We ran DFT (PBEsol) on monoclinic Al4W3Nb (Pm, no. 6) and found that its Debye characteristic temperature from elastic data is 236.8 K. When tetragonal MgGeN2 (I-42d, no. 122) is calculated with SG4, the Debye characteristic temperature from elastic data is 611.9 K. When triclinic Ta4BiIn3O16 (P1, no. 1) is calculated with hybrid DFT (HSE06), the Debye characteristic temperature from elastic data is 403.2 K. When rhombohedral RhNaTe2 (R-3m, no. 166) is calculated with HISS, the Debye characteristic temperature from elastic data is 225.6 K. We ran DFT (PBEsol) on tetragonal Zn2SrMgO4 (I-42m, no. 121) and found that its Debye characteristic temperature from elastic data is 383.0 K. We ran DFT (PBEsol) on tetragonal BiVTi2 (P4/mmm, no. 123) and found that its Debye characteristic temperature from elastic data is 322.8 K. We ran DFT (PBEsol) on tetragonal Au3AsSe4 (I-42m, no. 121) and found that its Debye characteristic temperature from elastic data is 138.6 K. When orthorhombic GaAgSeTe (I2_12_12_1, no. 24) is calculated with DFT (PBEsol), the Debye characteristic temperature from elastic data is 193.5 K.